Calculated properties

Ca1 In4 Mg15 (space group P4/mmm, #123) by r2SCAN -> shortest Mg–In distance 3.10 Å, shortest Mg–Mg bond length 3.12 Å, shortest Ca–Mg distance 3.22 Å